Calculated properties

[DFT (r2SCAN)] Nb-doped α-Ga₂O₃ (R-3c) with 3.12% of the Ga sites substituted (1.3×10²¹ cm⁻³), periodic array of neutral dopants, at the undoped r2SCAN lattice, no spin-orbit coupling (remark: not checked against measurements; dopant states pin the Fermi level, so the carrier count is an estimate): Nb character of the CBM = 0.4 %, CBM exchange splitting ΔEex (minority − majority) = 0.018 eV